Simulation summary

[DFT-LDA] BaCaSn6 (P4/mmm), (113) surface: surface energy σ = 0.56 J m⁻²
[r²SCAN] triclinic NdYbHf2Si8C3N11 (P1), temperature: 300: phonon thermal conductivity κph in the direction where it is highest, from the Boltzmann equation with r2SCAN at 300 K = 2.36 W/mK, directionally averaged lattice thermal conductivity κl at 300 K for a monoisotopic composition (Peierls–Boltzmann equation, r2SCAN) = 2.24 W/mK, Γ_4ph/Γ_total of heat-carrying phonons at 300 K (r2SCAN, BTE) = 9.9 %, thermal-conductivity-weighted median phonon mean free path at 300 K from r2SCAN BTE calculations = 2.7 nm, lattice thermal conductivity along the a axis at 300 K from the Boltzmann transport equation with r2SCAN = 2.36 W/mK, lattice thermal conductivity along the b axis at 300 K (BTE, r2SCAN) = 2.34 W/mK
[r²SCAN] monoclinic Ca2Mg(CO3)3 (Cc): high-frequency dielectric constant ε∞ (r2SCAN) = 2.61
[r²SCAN] Ba2Ta5O9 (P4/mmm): density = 10.35 g/cc, energy relative to competing phases = 15 meV atom⁻¹, crystal binding energy relative to isolated atoms = 7.17 eV/atom, electronic density of states at the Fermi level N(EF) = 0.127 per eV per atom